Calculated properties

B3LYP-D4/C-PCM with 12 explicit outer waters gives Co(C$_4$H$_3$O$_6$)(H$_2$O)$_3$⁻ (aq) (octahedral, quartet, ligand bound by 1 alcohol O, 1 alcohol OH and 1 carboxyl O, protonated at coordinated alcohol O; ligand, in any protonation state: L-tartrate) a mean bond length from Co to the ligand's alcohol O of 2.017 Å, a d$_{av}$(Co–O_carboxyl) of 2.113 Å, a mean bond length from Co to the ligand's alcohol OH of 2.328 Å, a mean Co–O(H2O) bond length of 2.123 Å, a number of H-bonds donated to outer-shell waters of 4 and a number of H-bonds accepted from outer-shell waters of 8.